reaction Rh(Cp)* → Rh(cyclo[CCHCHCHCH])* + H* on Rh(111) / rev-vdW-DF2 (remark: this method missed its lab check) / activation barrier from the adsorbed reactant 1.13 eV
reaction C2* → 2 C* on Ru/Si-terminated CsCl-type RuSi(110) / harmonic transition-state theory on rev-vdW-DF2 (remark: this method missed its lab check on barriers; the surface itself rearranges; only an estimate, as no saddle converged) / log10 of the forward rate constant in s⁻¹ (200 °C) -0.1 / log10 of the forward rate constant in s⁻¹ (300 °C) 2.1 / log10 of the forward rate constant in s⁻¹ (400 °C) 3.7 / log10 of the backward rate constant in s⁻¹ (300 °C, per site at unit coverages) 2.7
amorphous 2:1:1 indium-gallium-zinc oxide, In atom (bonded to 6 O; 3.90 Å from the defect) at an O vacancy holding one H (charge +1; as H on metal; the missing O was bonded to 1 In, 1 Ga and 1 Zn; nearest metals Ga at 1.8 Å, In at 2.3 Å, Zn at 2.6 Å, Ga at 3.3 Å and Zn at 3.5 Å) / HSE06 on r²SCAN geometries (remark: such values missed their lab check, which had only other elements; a learned potential made the glass) / quadrupole coupling C_Q of ¹¹⁵In 252 MHz
uncovered (0001) face of cobalt, Mo atom (in ClMoO2; bonded to 2 O and Cl, and to 2 Co of the surface) of reacted MoO2Cl2 (split into ClMoO2 (on Co) and Cl (on Co)), adsorbed at an areal density of 1.19/nm² / r²SCAN+rVV10 (remark: other products may be lower) / shortest bond length Mo-O 1.68 Å / longest bond length Mo-O 1.88 Å / bond length Mo-Cl 2.33 Å / shortest bond length Mo-Co (to the surface) 2.32 Å / longest bond length Mo-Co (to the surface) 3.05 Å / height above the adsorbate-free surface's top heavy atom 2.1 Å
electron-induced loss of a singly charged oxygen cation from gas-phase POBr$_{3}$ leaving neutral PBr$_{3}$ and 2 free electrons / r²SCAN-D4//ωB97X-D3(BJ) (remark: not checked against measurements) / thermochemical threshold energy at 0 K 18.88 eV
amorphous InGaZnO4 of low density (4.75 g/cm³), Zn atom (bonded to 4 O; 3.83 Å from the defect) at an O vacancy holding one H (charge +1; as H on metal; the missing O was bonded to 2 In and 1 Ga; nearest metals Ga at 1.7 Å, In at 2.0 Å, In at 2.4 Å, Ga at 3.3 Å and Zn at 3.8 Å) / DFT-r2SCAN (remark: such values missed their lab check; a learned potential made the glass) / quadrupole coupling C_Q of ⁶⁷Zn -27.4 MHz / field-gradient asymmetry η 0.59
α-Al2O3 (R-3c), Ge on Al's site, charge 0, spin 1/2, about C3 symmetry, nucleus: Ge with 6 O at 1.97 to 2.12 Å, part of the defect and with the most spin / r²SCAN on HSE06 geometries (remark: this charge is never the stable one) / quadrupole coupling eQVzz/h of ⁷³Ge -11.9 MHz / net spin on the atom (in its Voronoi cell) 0.389 electrons
bare TiN(100) surface, reaction SiH2I2 → SiH2I* + I*, slab cell with a surface area of 1.16 nm² / optB88-vdW//r²SCAN+rVV10 (remark: not checked against measurements) / reaction energy (from the separated reactants to the adsorbed products) -2.29 eV
CH$_{2}$CHCH$_{2}$-covered Co/Si-terminated CoSi$_{2}$(110), lateral cell area: 1.21 nm² / optB88-vdW//rev-vdW-DF2 (remark: not checked against measurements; the surface itself rearranges; a forced packing, past saturation) / mean formation energy per adsorbate (8.2 per nm², against CH4(g) and H2(g)) 3.55 eV
tungsten disilicide (I4/mmm), anti-site disordering, long-range order parameter S = 0.90, with 1 fully ordered and 0 fully disordered / LDA on PBEsol geometries / density of states at the Fermi level 0.23 states/(eV atom) / energy above the perfect crystal 0.152 eV/atom
(001) face of silicon (2×1 structure, rest of the surface covered with Cl), band of the Si-H stretch of SiH bonded to three Si (one mode per cell) at the reacting site after the step H2Se(g) → SeH* + H* (at the two atoms of one dimer (bare Si and bare Si)), A$_{cell}$ = 2.4 nm² / rev-vdW-DF2 (remark: not checked against measurements; the product may have lower forms) / infrared intensity (per cell, field normal to the surface) 2.9 km/mol
Si-doped monoclinic HfO$_{2}$ (P21/c) with 6.25% of cation sites substituted, lattice-matched to the polar phase's (001) plane under -3% biaxial strain, own minimum-energy orientation, cation disorder from a single Hf$_{30}$Si$_{2}$O$_{64}$ SQS / DFT-r2SCAN (remark: not checked against measurements) / energy relative to the polar Pca21 film -48.2 meV per formula unit
additional H atom in a-TiN, single structural model, most stable position, neighboring titanium atoms at 1.85, 1.90 and 1.91 Å, no zero-point correction / RPBE on rescaled r²SCAN geometries (remark: not checked against measurements; a learned potential made the glass) / solution energy at the most stable site (per atom, from H2 gas) -0.38 eV
bare Cu(111), C atom (bonded to F and 2 C, and to Cu of the surface; one of 2 alike) of intact adsorbed hexafluorobutadiene, coverage 1.14 per nm² / r²SCAN on r²SCAN+rVV10 geometries / Bader charge of C (ground state) 0.57 e / Bader charge of C (with the core hole, counting its charge) -0.53 e / adsorbate's gain of Bader electrons with the core hole (which overstates the charge transfer) 0.78
CCH$_{2}$CHC on CN-precovered Ru(0001) (2.0 CN/nm²), lateral cell area: 1.02 nm² / RPBE//rev-vdW-DF2 (remark: the same calculation in rev-vdW-DF2 missed its lab check on clean surfaces) / formation energy (against CH4(g) and H2(g)) 4.71 eV / change in adsorption energy from the clean surface (positive if weaker) 0.09 eV
aqueous half-reaction [SnF(H2O)5]³⁺ + 2 e⁻ ⇌ [SnF(H2O)3]⁺ + 2 H2O / ωB97M-V/SMD//B3LYP-D4 with no outer waters and a literature proton hydration energy (remark: this method missed its lab check; the method's mean absolute error on like measurements is 0.49 V) / standard reduction potential vs SHE 1.19 V
amorphous SiO$_{2}$ with 4.1 OH per 100 Å² of surface, reaction O-H* + SiH3(NiPr2) → O-SiH2(NiPr2)* + H2 (SiH3(NiPr2) = (diisopropylamino)silane), slab cell with a surface area of 1.45 nm² / HSE06-D3(BJ)//r²SCAN+rVV10 (remark: not checked against measurements; one patch of a glass that a learned potential made; the gaseous product is hardly bound there; the slab has a lower form) / reaction energy (from the separated reactants to the adsorbed products) -1.40 eV
zinc-blende GaP (F-43m), Sb on Ga's site / DD-RSH-CAM / transition level above valence band (+2/+1) 1.12 eV / transition level below conduction band (+2/+1) 1.20 eV / transition level above valence band (+1/0) 1.38 eV / transition level below conduction band (+1/0) 0.93 eV
amorphous oxide of In and Zn in the atomic ratio 1:3, O atom (bonded to 2 In and 2 Zn at 1.98 to 2.29 Å), defect-free, melt-quenched sample 4 / LAK on r²SCAN geometries (remark: such values missed their lab check; a learned potential made the glass) / quadrupole coupling C_Q of ¹⁷O 2.71 MHz
4H-SiC (P63mc), interstitial H next to interstitial H, 4H polytype, charge 0, C3v symmetry, local vibrational mode: the 3rd highest of 3, mainly a rattling of the whole H2 molecule / HSE06 at r²SCAN's lattice / harmonic wavenumber 1015 cm-1
subsurface interstitial H under the stepped Mo(321) surface, the most weakly bound atom of an adsorbed layer of 10.8 H atoms/nm² (6 per cell), with the others left on the surface, most stable site up to 2.15 Å deep / rev-vdW-DF2 (remark: this method missed its lab check on pure metals) / energy relative to H on the surface 1.08 eV
wz-Al$_{0.67}$Sc$_{0.33}$N with a cation-site Lu concentration of 16.7%, zero stress, one Al$_{24}$Sc$_{16}$Lu$_{8}$N$_{48}$ special quasirandom structure (SQS), single-domain / DFT-HSE06 (remark: not checked against measurements) / piezoelectric constant e33 3.10 C/m² / piezoelectric constant e31 -0.82 C/m² / piezoelectric constant e15 -0.18 C/m² / piezoelectric constant e31,f of a clamped film -3.48 C/m²
gas-phase reaction SnMe3(NEtMe) → SnMe2(NEtMe) + Me / a collision-limit estimate on PBE0-D3(BJ) (remark: not checked against measurements) / log10 of an upper bound on the high-pressure rate constant in s⁻¹ (200 °C) -10.8 / log10 of an upper bound on the high-pressure rate constant in s⁻¹ (300 °C) -5.7 / log10 of an upper bound on the high-pressure rate constant in s⁻¹ (400 °C) -2.1
pre-reaction complex of the gas-phase silylation CoCl$_{2}$ + SiH$_{4}$ → Co(SiH$_{3}$)Cl + HCl, S = 3/2 / ωB97X-D3(BJ) / Co-Cl distance (bond that the reaction breaks) 2.15 Å / Co-Cl Mayer bond order (bond that the reaction breaks) 0.99 / H-Si distance (bond that the reaction breaks) 1.51 Å / H-Si Mayer bond order (bond that the reaction breaks) 0.78 / Co-Si distance (bond that the reaction forms) 2.56 Å / Co-Si Mayer bond order (bond that the reaction forms) 0.32
gaseous Ru(OMe)⁺, quintet, cation of: methoxoruthenium / PBE0-D3(BJ)//ωB97X-D3(BJ) / electronic energy of the triplet relative to the quintet 0.31 eV
unimolecular decomposition of ZnBr$_{2}$(g) to ZnBr(g) and Br(g) / r²SCAN-D4//ωB97X-D3(BJ) (remark: not checked against measurements) / bond dissociation energy at 0 K 3.83 eV
W in place of one Si atom 0.3 Å below the Si-terminated C49-TiSi2(021) surface, axes a < c < b / rev-vdW-DF2 (remark: this method missed its lab check on pure metals; the real surface would probably be partly covered by its own adatoms) / substitution energy (W taken from solid W, Si returned to solid Si) 2.66 eV / segregation energy (from the like site 5.1 Å deep, negative if this site is favored) 0.07 eV
Ru$_{2}$Al$_{3}$ (I4/mmm), vacancy on the Al sublattice / PBEsol + transition-state theory with r²SCAN vibrations (remark: the same calculation in r2SCAN missed its lab check on diffusion in compounds; uses lower magnetic states in which it wasn't relaxed) / log10 of the defect's own diffusion coefficient in cm²/s at 300 °C (in the basal plane) -9.6
bare Ir(111), ordered monolayer of the thiol C18H38S (R-SH → RS* + ½ H2, R = octadecyl) / BEEF-vdW on rev-vdW-DF2 geometries (remark: not checked against measurements; a thicker slab probably binds a little more strongly; a small difference, which magnifies errors) / reaction energy per added molecule (on going from 3.93 to 4.49 per nm², negative if favourable) -1.5 eV / reaction energy per added molecule (on going from 4.49 to 5.24 per nm², negative if favourable) -3.1 eV
B at the metal/ceramic-type coincidence boundary joining Rh(111) to the Si-terminated (111) face of 3C-SiC, one solute atom per 0.75 nm², with SiC strained 0.7% and 0.7% to fit a 4:3 surface-cell match at 30° rotation / RPBE (remark: not checked against measurements; an idealized interface, with no sites tried inside the SiC) / segregation energy from an interstitial site in bulk Rh (negative if bound) (most stable site) -0.29 eV
wurtzite Al0.67Sc0.33N with Ca on 8.33% of the cation sites and Hf on 8.33% of the cation sites, stress-free, one quasi-random Al24Sc16Hf4Ca4N48 cell, single domain / DFT (LDA) (remark: not checked against measurements; functionals disagree widely) / piezoelectric constant e33 4.54 C/m²
the gas-phase ion-pair formation e⁻ + Rh(Me-amd)(CO) → Rh(Me-amd)⁻ + CO⁺ + e⁻, Me-amd: N,N'-dimethylacetamidinato / B2GP-PLYP-D3(BJ)//ωB97X-D3(BJ) (remark: not checked against measurements; a ground state's spin is unsure) / thermochemical threshold energy at 0 K 16.39 eV